{"compound": "ordered Mg0.8Zn0.2S0.4Se0.6", "space_group": "Imm2, #44", "system": "ε_biax = +0.75% in the (001) plane", "method": "HISS", "theoretical min. direct gap [eV]": 4.077}